Zr₃Pd₃PtAs₄ (Cm) by AM05 (remark: doubtful: it includes the strain energy of another functional's geometry) -> energy of mixing from Zr3Pt4As4 and Zr3Pd4As4 in the I-42m structure -0.865 meV/atom